When N on O's site in β-Ga2O3 (C2/m) (charge -1, at a 4-fold site of O, Cs symmetry) is calculated with PBEsol at r²SCAN's lattice, the bond length N-Ga (the shortest at the defect) is 1.850 Å.